Crystal	Symmetry	Functional	Result
Tl2SrZrSe4	P2/m, #10	r2SCAN+rVV10	nearest-neighbour bond length d(Zr–Se) 2.68 Å; nearest-neighbour bond length d(Sr–Se) 3.01 Å; nearest-neighbour bond length d(Tl–Se) 3.15 Å
MgSe2	Pnnm, #58	r2SCAN	cell volume per atom 23.2 A^3/atom
ZnFeF5	P21/c, #14	r2SCAN+U	net magnetic moment μ 0.00 Bohr magnetons per atom
Rb2LaReN4	I-4, #82	r2SCAN	nearest-neighbour bond length d(Re–N) 1.82 Å; nearest-neighbour bond length d(La–N) 2.36 Å; nearest-neighbour bond length d(Rb–N) 2.90 Å
ordered Ga0.875Al0.125Sb	F-43m, #216	HSE06	calculated energy band gap 0.93 eV
K3BeZr6Cl15	C2/c, #15	r2SCAN+rVV10	density-of-states mass of conduction electrons 10 m₀; conduction-band effective DOS at room temperature 8.1e+20 per cm³; energy distance from the lowest conduction band to the next 0.00 eV; hole mass 2.7 m₀; hole density-of-states effective mass 2.9 m₀; effective density of states for holes at room temperature 1.2e+20 per cm³
NbVO5	P21/c, #14	r2SCAN	average net Bader charge per Nb atom 2.96 e; average net Bader charge per V atom 2.32 e; average net Bader charge per O atom -1.06 e
ordered Cs0.75Na0.25Si	Cmcm, #63	r2SCAN	electron effective mass along the a axis 0.43 m₀; electron effective mass m_e* along the b direction 0.44 m₀; electron effective mass along [001] 0.53 m₀
Sc3Zn4Ga4	Immm	r2SCAN	occupation n_3d per Sc atom 2.0; Sc 3d-band center vs. E_F (occupied states) -1.82 eV; occupation n_3d per Zn atom 9.9; Zn 3d-band center vs. E_F (occupied states) -7.86 eV; occupation n_4s per Ga atom 1.3; Ga 4s-band center vs. E_F (occupied states) -7.11 eV
Ca2Pd3Bi5	Cmc21, #36	r2SCAN+rVV10	nearest-neighbour bond length d(Pd–Bi) 2.74 Å; nearest-neighbour bond length d(Ca–Pd) 3.03 Å; nearest-neighbour bond length d(Ca–Bi) 3.28 Å
NaInSn2I6	R3	r2SCAN+rVV10	occupation n_5s per In atom 2.0; band center ε_5s − E_VBM of occupied In states -3.10 eV; occupation n_5p per In atom 1.0; occupation n_5s per Sn atom 1.9; band center ε_5s − E_VBM of occupied Sn states -6.09 eV; occupation n_5p per Sn atom 1.7
Sr2ZrO4	Pbam, #55	r2SCAN	bulk modulus B_0 120 GPa
P4S6	P21/m, #11	r2SCAN+rVV10	nearest-neighbour bond length d(P–S) 1.93 Å
KNaFeO3	C2/c, #15	r2SCAN	average iron spin moment with its induced spin polarisation included 3.89 μ_B
KNaHfCl6	P-31c, #163	r2SCAN+rVV10	nearest-neighbour bond length d(Hf–Cl) 2.46 Å; nearest-neighbour bond length d(Na–Cl) 2.76 Å; nearest-neighbour bond length d(K–Cl) 3.08 Å
PtCu3Zn	C2/m, #12	r2SCAN	color coordinate L* 82; a* value 2; colour coordinate b* 5; CIE 1976 a,b chroma 5
Pd4BiSb	C2/m, #12	r2SCAN	color coordinate L* 77; a* value 4; colour coordinate b* -1; CIE 1976 a,b chroma 4
LaMgCuZn	F-43m, #216	r2SCAN	G 23.6 GPa; Young's modulus 62.7 GPa; Poisson ratio 0.33; ρ 5.75 g/cm^3; hydrostatic bulk modulus 60.1 GPa; universal anisotropy factor A_U 0.06
Cs2Ni2RhS4	Fmmm, #69	r2SCAN+rVV10	enthalpy of formation -0.86 eV atom⁻¹
CoNi2Rh	Ama2, #40	r2SCAN	average volume of cobalt atoms by Bader partitioning 10.3 Å³; average volume of nickel atoms by Bader partitioning 10.6 Å³; average volume of rhodium atoms by Bader partitioning 14.7 Å³
La2Au3Al	Pmm2, #25	r2SCAN	cell volume per atom 24.2 A^3/atom
Ca2MnIrO6	P21/c, #14	r2SCAN+U	electronic density of states N(E_F) with SO coupling 0.11 per eV per atom
Ba3NiOs2O9	P-3m1, #164	r2SCAN+U	density-of-states mass of conduction electrons 9.0 m₀; conduction-band effective DOS at room temperature 6.8e+20 per cm³; energy offset of the next same-spin conduction band 0.00 eV; hole mass 3.3 m₀; hole density-of-states effective mass 10 m₀; effective density of states for holes at room temperature 8.3e+20 per cm³
Pd3PtGa	Pnma, #62	r2SCAN	unscreened free-carrier plasma energy ħω_p 3.46 eV; minimum unscreened ħω_p over polarizations 3.16 eV; plasmonic figure of merit −ε′/ε″ at 633 nm 0.41; opaque-surface solar absorptance α_sol 35 %; T_vis of a 10 nm film 23 %; energy width ΔE of the hyperbolic window 0.00 eV